Calculated properties

Ni2PtSn6 (P-31m)
functional: DFT-r2SCAN
D(E_F) with spin-orbit interaction: 0.48 per eV per atom

F6 Hg3 Se2 U1 (C2/m, No. 12)
functional: r2SCAN+rVV10
electron band mass: 2.90 m_0

Ba1 Cu2 Se6 Te2 (P-1, No. 2)
functional: r2SCAN+rVV10
electron band mass: 0.49 m_0

LaCu2Ga (R-3m)
functional: DFT-r2SCAN
remark: metallic, and in good metals electrons carry most of the heat
B/G: 2.93
compressional wave velocity: 4.03 km s⁻¹
transverse sound velocity: 1.95 km s⁻¹
average acoustic velocity: 2.19 km s⁻¹
θ_Debye: 243 K
minimum lattice contribution to the thermal conductivity: 0.61 W m-1 K-1